First-principles data

Compound & Space group & System & Functional & Remark & Result \\
\hline
Zr$_2$ON$_2$ & P1 & conduction-band electrons & r²SCAN + spin-orbit coupling & - & thermopower at 600 K for a doping level of 1e+18 cm⁻³ -539 μV K⁻¹; thermopower at 600 K for a doping level of 1e+19 cm⁻³ -342 μV K⁻¹; thermopower at 600 K for a doping level of 1e+20 cm⁻³ -160 μV K⁻¹; thermopower at 600 K for a doping level of 1e+21 cm⁻³ -35 μV K⁻¹ \\
SnC$_2$O$_4$ & C2/c & conduction-band electrons & r²SCAN + spin-orbit coupling & The electrons are so heavy that they may hop rather than move in bands, which the calculation assumes & thermopower at 600 K for a doping level of 1e+18 cm⁻³ -802 μV K⁻¹; thermopower at 600 K for a doping level of 1e+19 cm⁻³ -604 μV K⁻¹; thermopower at 600 K for a doping level of 1e+20 cm⁻³ -406 μV K⁻¹; thermopower at 600 K for a doping level of 1e+21 cm⁻³ -208 μV K⁻¹ \\
grossite CaAl$_4$O$_7$ & - & hole transport & r²SCAN + spin-orbit coupling & - & thermopower at 600 K for a doping level of 1e+18 cm⁻³ 716 μV K⁻¹; thermopower at 600 K for a doping level of 1e+19 cm⁻³ 518 μV K⁻¹; thermopower at 600 K for a doping level of 1e+20 cm⁻³ 319 μV K⁻¹; thermopower at 600 K for a doping level of 1e+21 cm⁻³ 110 μV K⁻¹ \\
CaTi$_2$O$_5$ & C2 & conduction-band electrons & r²SCAN + spin-orbit coupling & - & thermopower at 600 K for a doping level of 1e+18 cm⁻³ -631 μV K⁻¹; thermopower at 600 K for a doping level of 1e+19 cm⁻³ -433 μV K⁻¹; thermopower at 600 K for a doping level of 1e+20 cm⁻³ -241 μV K⁻¹; thermopower at 600 K for a doping level of 1e+21 cm⁻³ -88 μV K⁻¹ \\
Li$_2$BaMg(PO$_4$)$_2$ & P$\bar{3}$ & conduction-band electrons & r²SCAN + spin-orbit coupling & - & thermopower at 600 K for a doping level of 1e+18 cm⁻³ -546 μV K⁻¹; thermopower at 600 K for a doping level of 1e+19 cm⁻³ -354 μV K⁻¹; thermopower at 600 K for a doping level of 1e+20 cm⁻³ -201 μV K⁻¹; thermopower at 600 K for a doping level of 1e+21 cm⁻³ -113 μV K⁻¹ \\
KMgCl$_3$ & P4/mbm & hole transport & HSE06 + spin-orbit coupling & - & thermopower at 600 K for a doping level of 1e+18 cm⁻³ 750 μV K⁻¹; thermopower at 600 K for a doping level of 1e+19 cm⁻³ 551 μV K⁻¹; thermopower at 600 K for a doping level of 1e+20 cm⁻³ 354 μV K⁻¹; thermopower at 600 K for a doping level of 1e+21 cm⁻³ 166 μV K⁻¹ \\
NaBeSb & P6$_3$/mmc & conduction-band electrons & r²SCAN + spin-orbit coupling & The undoped crystal's own electrons and holes change the coefficient by 10 μV/K or more up to 10¹⁸ per cm³ at 900 K, and the second set's often at heavier doping and lower temperature too. Those values hang on the gap, and on giving electrons and holes the same relaxation time. r2SCAN usually makes a gap too narrow. HSE06 gives these bands a gap of 1.28 eV & thermopower at 600 K for a doping level of 1e+18 cm⁻³ -691 μV K⁻¹; thermopower at 600 K for a doping level of 1e+19 cm⁻³ -493 μV K⁻¹; thermopower at 600 K for a doping level of 1e+20 cm⁻³ -299 μV K⁻¹; thermopower at 600 K for a doping level of 1e+21 cm⁻³ -131 μV K⁻¹ \\
YGa$_2$BO$_6$ & C2/c & conduction-band electrons & HSE06 + spin-orbit coupling & - & thermopower at 600 K for a doping level of 1e+18 cm⁻³ -486 μV K⁻¹; thermopower at 600 K for a doping level of 1e+19 cm⁻³ -291 μV K⁻¹; thermopower at 600 K for a doping level of 1e+20 cm⁻³ -119 μV K⁻¹ \\
BaSrZn2O2Te2 & P3m1 & electrons & r²SCAN + spin-orbit coupling & - & thermopower at 600 K for a doping level of 1e+18 cm⁻³ -413 μV K⁻¹; thermopower at 600 K for a doping level of 1e+19 cm⁻³ -229 μV K⁻¹; thermopower at 600 K for a doping level of 1e+20 cm⁻³ -144 μV K⁻¹; thermopower at 600 K for a doping level of 1e+21 cm⁻³ -83 μV K⁻¹ \\
CaMoO$_4$ & C2/m & conduction-band electrons & r²SCAN + spin-orbit coupling & - & thermopower at 600 K for a doping level of 1e+18 cm⁻³ -689 μV K⁻¹; thermopower at 600 K for a doping level of 1e+19 cm⁻³ -491 μV K⁻¹; thermopower at 600 K for a doping level of 1e+20 cm⁻³ -294 μV K⁻¹; thermopower at 600 K for a doping level of 1e+21 cm⁻³ -115 μV K⁻¹ \\
Zr$_2$TlC & P6$_3$/mmc & conduction-band electrons & r²SCAN + spin-orbit coupling & The undoped crystal's own electrons and holes change the coefficient by 10 μV/K or more up to 10²¹ per cm³ at 300 K, up to 10²¹ at 600 K and up to 10²¹ at 900 K, and the second set's often at heavier doping and lower temperature too. Those values, of which some even have their sign reversed, hang on the overlap, and on giving electrons and holes the same relaxation time. r2SCAN can close a real gap. HSE06 gives these bands no gap & thermopower at 600 K for a doping level of 1e+18 cm⁻³ 16 μV K⁻¹; thermopower at 600 K for a doping level of 1e+19 cm⁻³ 16 μV K⁻¹; thermopower at 600 K for a doping level of 1e+20 cm⁻³ 16 μV K⁻¹; thermopower at 600 K for a doping level of 1e+21 cm⁻³ 14 μV K⁻¹ \\
SrO$_2$ & C2/c & hole transport & r²SCAN + spin-orbit coupling & - & thermopower at 600 K for a doping level of 1e+18 cm⁻³ 868 μV K⁻¹; thermopower at 600 K for a doping level of 1e+19 cm⁻³ 670 μV K⁻¹; thermopower at 600 K for a doping level of 1e+20 cm⁻³ 471 μV K⁻¹; thermopower at 600 K for a doping level of 1e+21 cm⁻³ 274 μV K⁻¹ \\
CdAlSbS & R3m & conduction-band electrons & HSE06 + spin-orbit coupling & - & thermopower at 600 K for a doping level of 1e+18 cm⁻³ -368 μV K⁻¹; thermopower at 600 K for a doping level of 1e+19 cm⁻³ -183 μV K⁻¹; thermopower at 600 K for a doping level of 1e+20 cm⁻³ -59 μV K⁻¹ \\
BaLaCuO$_3$ & Cmcm & conduction-band electrons & HSE06 + spin-orbit coupling & - & thermopower at 600 K for a doping level of 1e+18 cm⁻³ -668 μV K⁻¹; thermopower at 600 K for a doping level of 1e+19 cm⁻³ -469 μV K⁻¹; thermopower at 600 K for a doping level of 1e+20 cm⁻³ -271 μV K⁻¹; thermopower at 600 K for a doping level of 1e+21 cm⁻³ -85 μV K⁻¹ \\
Ca3GeO & Pnma & holes & r²SCAN + spin-orbit coupling & The undoped crystal's own electrons and holes change the coefficient by 10 μV/K or more up to 10¹⁸ per cm³ at 600 K and up to 10¹⁹ at 900 K, and the second set's often at heavier doping and lower temperature too. Those values hang on the gap, and on giving electrons and holes the same relaxation time. r2SCAN usually makes a gap too narrow. HSE06 gives these bands a gap of 0.65 eV & thermopower at 600 K for a doping level of 1e+18 cm⁻³ 347 μV K⁻¹; thermopower at 600 K for a doping level of 1e+19 cm⁻³ 277 μV K⁻¹; thermopower at 600 K for a doping level of 1e+20 cm⁻³ 134 μV K⁻¹; thermopower at 600 K for a doping level of 1e+21 cm⁻³ 51 μV K⁻¹ \\
SrCaSn$_2$O$_6$ & Pmn2$_1$ & conduction-band electrons & HSE06 + spin-orbit coupling & - & thermopower at 600 K for a doping level of 1e+18 cm⁻³ -455 μV K⁻¹; thermopower at 600 K for a doping level of 1e+19 cm⁻³ -261 μV K⁻¹; thermopower at 600 K for a doping level of 1e+20 cm⁻³ -98 μV K⁻¹ \\